{"compound": "gaseous Ti(NHMe)(NMe2)3", "system": "name: tris(dimethylamido)(methylamido)titanium", "method": "ωB97M-V//ωB97X-D3(BJ)", "N 2p character of the orbital vacated on vertical ionization [%]": 71, "H 1s character of the orbital vacated on vertical ionization [%]": 16, "Ti 3d character of the orbital vacated on vertical ionization [%]": 8, "rms radius of the hole orbital for vertical ionization [Å]": 1.8}
{"compound": "extra In atom at an interstitial site near the amorphous Al2O3/amorphous InGa3Zn2O8 interface", "system": "1.0 Å into the amorphous Al2O3 from interface 1, bonded to 4 O at charge +3", "method": "HSE06 hybrid DFT", "remark": "one site in one model; shallow levels aren't counted; includes a wider rearrangement of the stack; the defect moves or rebonds away from this site", "q for E_VBM ≤ E_F ≤ E_CBM in a-InGa3Zn2O8 [e]": 3}